Simulation summary

formula  space group  system  lab value  method  result
ScHf2Nb  Pmm2  -  -  MS2  average DOS within approximately ±0.2 eV of the Fermi level 0.857 states/eV per atom; avg. Fermi velocity v<sub>F</sub> 3.116 10⁵ m/s
TaNbN<sub>2</sub>  P-6m2  under uniaxial strain of +3% in the [11-20] direction  -  DFT (PBEsol)  average DOS within approximately ±0.2 eV of the Fermi level 0.076 states/eV per atom; strain energy E<sub>s</sub> 15.18 meV/atom; applied uniaxial stress (σ > 0 for tension) 15.10 GPa
antiperovskite Sc<sub>3</sub>SnC  -  at the lattice parameters of Sc<sub>3</sub>AlC  -  DFT-LDA  average DOS within approximately ±0.2 eV of the Fermi level 0.485 states/eV per atom
La<sub>2</sub>AuSn<sub>3</sub>Si<sub>3</sub>  Amm2  at a pressure of 1 GPa  -  DFT (PBEsol)  average DOS within approximately ±0.2 eV of the Fermi level 0.300 states/eV per atom
Ta2CN  P-6m2  +2.4% uniaxial strain along [0001], other dimensions held  -  SCAN  average DOS within approximately ±0.2 eV of the Fermi level 0.495 states/eV per atom; avg. Fermi velocity v<sub>F</sub> 4.038 10⁵ m/s; strain energy E<sub>s</sub> 15.70 meV/atom; applied uniaxial stress (σ > 0 for tension) 18.77 GPa
HfMoCN  R3m  -  -  DFT (PBE)  average DOS within approximately ±0.2 eV of the Fermi level 0.397 states/eV per atom; avg. Fermi velocity v<sub>F</sub> 5.005 10⁵ m/s
AgAlNF  P3m1  -  -  TPSS  average DOS within approximately ±0.2 eV of the Fermi level 0.460 states/eV per atom; avg. Fermi velocity v<sub>F</sub> 3.194 10⁵ m/s
TaNbC<sub>2</sub>  R-3m  uniaxial ε_[11-20] = +3%, ε<sub>⊥</sub> = 0  -  DFT (PBEsol)  average DOS within approximately ±0.2 eV of the Fermi level 0.352 states/eV per atom; avg. Fermi velocity v<sub>F</sub> 7.271 10⁵ m/s; strain energy E<sub>s</sub> 17.82 meV/atom; applied uniaxial stress (σ > 0 for tension) 16.93 GPa
Zr<sub>3</sub>O  P6<sub>3</sub>22  under uniaxial strain of -1% in the [11-20] direction  -  DFT (PBEsol)  average DOS within approximately ±0.2 eV of the Fermi level 0.705 states/eV per atom; strain energy E<sub>s</sub> 0.804 meV/atom; applied uniaxial stress (σ > 0 for tension) -1.377 GPa
MnCoPt6  P4/mmm  +6.75% shear strain between [001] and [100]  -  DFT-LDA  average DOS within approximately ±0.2 eV of the Fermi level 1.339 states/eV per atom; spin polarisation of the electronic states near the Fermi level -28.93 %; highest spin moment of any atom 3.528 Bohr magnetons
Ni<sub>3</sub>Fe  R-3m  -  Ni3Fe (Cu3Au type (L1_2), Pm-3m): ordered moment = 2.97 μB (for Fe, 298 K, neutron diffraction and magnetization)  r2SCAN meta-GGA  average DOS within approximately ±0.2 eV of the Fermi level 0.943 states/eV per atom; avg. Fermi velocity v<sub>F</sub> 3.447 10⁵ m/s; spin polarisation of the electronic states near the Fermi level -70.58 %; highest spin moment of any atom 2.922 Bohr magnetons
FePt<sub>2</sub>Ni<sub>5</sub>  P4/mmm  biaxially strained by +1.5% in the (001) plane  -  DFT (PBEsol)  average DOS within approximately ±0.2 eV of the Fermi level 1.286 states/eV per atom; spin polarisation of the electronic states near the Fermi level -57.46 %; highest spin moment of any atom 2.924 Bohr magnetons; strain energy E<sub>s</sub> 4.215 meV/atom; average in-plane normal stress (+ tensile, − compressive) 3.743 GPa
MoWN<sub>2</sub>  P4/mmm  -  -  rSCAN  average DOS within approximately ±0.2 eV of the Fermi level 0.768 states/eV per atom; avg. Fermi velocity v<sub>F</sub> 5.169 10⁵ m/s
TiMoN<sub>2</sub>  P-6m2  -  -  MS2  average DOS within approximately ±0.2 eV of the Fermi level 0.296 states/eV per atom; avg. Fermi velocity v<sub>F</sub> 2.205 10⁵ m/s
OsBC  P-6m2  -  -  r2SCAN meta-GGA  average DOS within approximately ±0.2 eV of the Fermi level 0.640 states/eV per atom; avg. Fermi velocity v<sub>F</sub> 5.541 10⁵ m/s
CoPd  Pm  +2.25% [001]/[010] shear strain  unstrained CoPd (phase not stated): ordered moment = 1.97 μB (for Co, neutron diffraction)  DFT (PBEsol)  average DOS within approximately ±0.2 eV of the Fermi level 1.032 states/eV per atom; spin polarisation of the electronic states near the Fermi level -70.93 %; highest spin moment of any atom 1.914 Bohr magnetons; strain energy E<sub>s</sub> 1.336 meV/atom; σ<sub>shear</sub> 1.495 GPa